According to PBEsol, MnFeRhSi (F-43m) has a volume of 12 Å³/atom.
At the optPBE-vdW level, Ga2AuPt (Pmc21) shows a volume of 18 Å³/atom.
At the PBEsol level, Ni3Ti7 (P63mc) shows a volume of 15 Å³/atom.
At the PET-OMat-S+D3(BJ) (machine-learned potential) level, CsRbSr2Cl6 (Cmmm) shows a volume of 34 Å³/atom.